Task: estimate the DFT (r2SCAN) result for Na₆HgF₈ [Fm3̄m, no. 225].
Answer: electron density-of-states effective mass 0.80 m_0, electron effective density of states (Nc) at room temperature 1.8e+19 cm^-3, energy separation to the next conduction band 4.31 eV, hole mass 7.1 m_0, hole density-of-states effective mass 19 m_0 and valence-band effective DOS at room temperature 2.1e+21 cm^-3

Task: estimate the DFT (r2SCAN) result for CaSiN₂ [Pbca, no. 61].
Answer: electron density-of-states effective mass 3.7 m_0, electron effective density of states (Nc) at room temperature 1.8e+20 cm^-3, energy separation to the next conduction band 0.00 eV, hole mass 3.1 m_0, hole density-of-states effective mass 4.6 m_0 and valence-band effective DOS at room temperature 2.5e+20 cm^-3

Q: What does DFT (r2SCAN) give for KCoHfSe₃ [P2₁/m, no. 11]?
A: The electron density-of-states effective mass is 0.97 m_0, the electron effective density of states (Nc) at room temperature is 2.4e+19 cm^-3, the spacing of the two lowest conduction bands in the spin channel of the CBM is 0.24 eV, the hole mass is 3.0 m_0, the hole density-of-states effective mass is 7.3 m_0 and the valence-band effective DOS at room temperature is 5e+20 cm^-3.

Q: What does r2SCAN+rVV10 give for C₁₆H₁₅ [P1̄, no. 2]?
A: The electron density-of-states effective mass is 3.5 m_0, the electron effective density of states (Nc) at room temperature is 1.7e+20 cm^-3, the energy separation to the next conduction band is 1.66 eV, the hole mass is 2.8 m_0, the hole density-of-states effective mass is 3.6 m_0 and the valence-band effective DOS at room temperature is 1.7e+20 cm^-3.

Task: estimate the r2SCAN+rVV10 result for PaSnSe₃ [P2₁/m, no. 11].
Answer: electron density-of-states effective mass 1.0 m_0, electron effective density of states (Nc) at room temperature 2.6e+19 cm^-3, spacing of the two lowest conduction bands in the spin channel of the CBM 0.26 eV, hole mass 8.6 m_0, hole density-of-states effective mass 9.9 m_0 and valence-band effective DOS at room temperature 7.8e+20 cm^-3

Task: estimate the r2SCAN+rVV10 result for Cs₂Li₂ThSe₄ [C2/m, no. 12].
Answer: electron density-of-states effective mass 1.5 m_0, electron effective density of states (Nc) at room temperature 4.7e+19 cm^-3, energy separation to the next conduction band 0.88 eV, hole mass 1.5 m_0, hole density-of-states effective mass 1.5 m_0 and valence-band effective DOS at room temperature 4.7e+19 cm^-3

Task: estimate the DFT (r2SCAN) result for K₂Sc₂P₂O [I4/mmm, no. 139].
Answer: electron density-of-states effective mass 1.1 m_0, electron effective density of states (Nc) at room temperature 2.8e+19 cm^-3, energy separation to the next conduction band 1.32 eV, hole mass 1.0 m_0, hole density-of-states effective mass 2.9 m_0 and valence-band effective DOS at room temperature 1.3e+20 cm^-3

Task: estimate the DFT (r2SCAN) result for Rb₂TlErF₆ [P2₁/c, no. 14].
Answer: electron density-of-states effective mass 2.0 m_0, electron effective density of states (Nc) at room temperature 7.3e+19 cm^-3, energy separation to the next conduction band 0.00 eV, hole mass 1.8 m_0, hole density-of-states effective mass 3.9 m_0 and valence-band effective DOS at room temperature 1.9e+20 cm^-3

Task: estimate the DFT (r2SCAN) result for Ba₂NbWN₅ [Cmc2₁, no. 36].
Answer: electron density-of-states effective mass 3.0 m_0, electron effective density of states (Nc) at room temperature 1.3e+20 cm^-3, energy separation to the next conduction band 0.00 eV, hole mass 2.3 m_0, hole density-of-states effective mass 3.7 m_0 and valence-band effective DOS at room temperature 1.8e+20 cm^-3

Task: estimate the r2SCAN+rVV10 result for C₂H₈NCl [P2₁/m, no. 11].
Answer: electron density-of-states effective mass 0.91 m_0, electron effective density of states (Nc) at room temperature 2.2e+19 cm^-3, energy separation to the next conduction band 0.72 eV, hole mass 6.0 m_0, hole density-of-states effective mass 10 m_0 and valence-band effective DOS at room temperature 8.2e+20 cm^-3

Q: What does DFT (r2SCAN) give for K₂Zn₂Be₂Si₃O₁₁ [Imma, no. 74]?
A: The electron density-of-states effective mass is 0.54 m_0, the electron effective density of states (Nc) at room temperature is 9.9e+18 cm^-3, the energy separation to the next conduction band is 1.41 eV, the hole mass is 11 m_0, the hole density-of-states effective mass is 12 m_0 and the valence-band effective DOS at room temperature is 1e+21 cm^-3.

Q: What does r2SCAN+U give for Cs₂Fe(SO₄)₂·2H₂O [P1̄, no. 2]?
A: The electron density-of-states effective mass is 25 m_0, the electron effective density of states (Nc) at room temperature is 3.1e+21 cm^-3, the spacing of the two lowest conduction bands in the spin channel of the CBM is 0.05 eV, the hole density-of-states effective mass is 26 m_0, the valence-band effective DOS at room temperature is 3.3e+21 cm^-3 and the VB1–VB2 splitting in the spin channel of the VBM is 1.26 eV.

Task: estimate the r2SCAN+rVV10 result for K₃NaTe₂ [Ibam, no. 72].
Answer: electron density-of-states effective mass 0.26 m_0, electron effective density of states (Nc) at room temperature 3.4e+18 cm^-3, energy separation to the next conduction band 0.88 eV, hole mass 3.4 m_0, hole density-of-states effective mass 12 m_0 and valence-band effective DOS at room temperature 1e+21 cm^-3

Task: estimate the r2SCAN+rVV10 result for CsLi₂BaCl₅ [P4/mmm, no. 123].
Answer: electron density-of-states effective mass 1.2 m_0, electron effective density of states (Nc) at room temperature 3.3e+19 cm^-3, energy separation to the next conduction band 0.80 eV, hole mass 2.6 m_0, hole density-of-states effective mass 10 m_0 and valence-band effective DOS at room temperature 8.5e+20 cm^-3

Q: What does r2SCAN+rVV10 give for Tl₂PdI₄ [P4/mmm, no. 123]?
A: The electron density-of-states effective mass is 0.70 m_0, the electron effective density of states (Nc) at room temperature is 1.5e+19 cm^-3, the energy separation to the next conduction band is 2.80 eV, the hole mass is 0.54 m_0, the hole density-of-states effective mass is 0.51 m_0 and the valence-band effective DOS at room temperature is 9.2e+18 cm^-3.

Q: What does DFT (r2SCAN) give for BaVO₂(PO₄) [P2₁/c, no. 14]?
A: The electron density-of-states effective mass is 11 m_0, the electron effective density of states (Nc) at room temperature is 8.7e+20 cm^-3, the energy separation to the next conduction band is 0.00 eV, the hole mass is 4.9 m_0, the hole density-of-states effective mass is 4.4 m_0 and the valence-band effective DOS at room temperature is 2.3e+20 cm^-3.

Task: estimate the r2SCAN+rVV10 result for Na₂TlNbSe₄ [Fmm2, no. 42].
Answer: electron density-of-states effective mass 1.2 m_0, electron effective density of states (Nc) at room temperature 3.2e+19 cm^-3, energy separation to the next conduction band 0.45 eV, hole mass 0.90 m_0, hole density-of-states effective mass 1.4 m_0 and valence-band effective DOS at room temperature 4.1e+19 cm^-3

Q: What does r2SCAN+U+rVV10 give for K₂CrCl₄ [P4/mmm, no. 123]?
A: The electron density-of-states effective mass is 6.8 m_0, the electron effective density of states (Nc) at room temperature is 4.4e+20 cm^-3, the spacing of the two lowest conduction bands in the spin channel of the CBM is 0.64 eV, the hole density-of-states effective mass is 27 m_0, the valence-band effective DOS at room temperature is 3.5e+21 cm^-3 and the VB1–VB2 splitting in the spin channel of the VBM is 0.00 eV.

Task: estimate the r2SCAN+rVV10 result for Na₃DyI₆ [C2, no. 5].
Answer: electron density-of-states effective mass 2.7 m_0, electron effective density of states (Nc) at room temperature 1.1e+20 cm^-3, energy separation to the next conduction band 0.06 eV, hole mass 1.7 m_0, hole density-of-states effective mass 2.7 m_0 and valence-band effective DOS at room temperature 1.1e+20 cm^-3

Q: What does DFT (r2SCAN) give for Fr₂KCrH₆ [Fm3̄m, no. 225]?
A: The electron density-of-states effective mass is 5.2 m_0, the electron effective density of states (Nc) at room temperature is 3e+20 cm^-3, the spacing of the two lowest conduction bands in the spin channel of the CBM is 0.03 eV, the hole density-of-states effective mass is 33 m_0, the valence-band effective DOS at room temperature is 4.7e+21 cm^-3 and the VB1–VB2 splitting in the spin channel of the VBM is 0.00 eV.

Task: estimate the DFT (r2SCAN) result for Li₃Ce₂US₆ [C2/m, no. 12].
Answer: electron density-of-states effective mass 1.4 m_0, electron effective density of states (Nc) at room temperature 4.4e+19 cm^-3, spacing of the two lowest conduction bands in the spin channel of the CBM 0.21 eV, hole mass 7.3 m_0, hole density-of-states effective mass 12 m_0 and valence-band effective DOS at room temperature 1.1e+21 cm^-3

Q: What does r2SCAN+U give for Sr13Mn8O30 [P-1]?
A: The electron density-of-states effective mass is 5.1 m_0, the electron effective density of states (Nc) at room temperature is 2.9e+20 cm^-3, the spacing of the two lowest conduction bands in the spin channel of the CBM is 1.92 eV, the ΔE from CBM to opposite-spin CBM is 0.20 eV, the hole mass is 16 m_0 and the hole density-of-states effective mass is 11 m_0.

Task: estimate the r2SCAN+U result for Y₃VO₅(OH)₃ [P2₁/m, no. 11].
Answer: electron density-of-states effective mass 3.8 m_0, electron effective density of states (Nc) at room temperature 1.8e+20 cm^-3, spacing of the two lowest conduction bands in the spin channel of the CBM 0.00 eV, ΔE from CBM to opposite-spin CBM 0.67 eV, hole mass 17 m_0 and hole density-of-states effective mass 13 m_0

Q: What does r2SCAN+U give for CuMnPdO₄ [Imma, no. 74]?
A: The electron density-of-states effective mass is 0.76 m_0, the electron effective density of states (Nc) at room temperature is 1.7e+19 cm^-3, the spacing of the two lowest conduction bands in the spin channel of the CBM is 0.42 eV, the hole mass is 3.0 m_0, the hole density-of-states effective mass is 4.5 m_0 and the valence-band effective DOS at room temperature is 2.4e+20 cm^-3.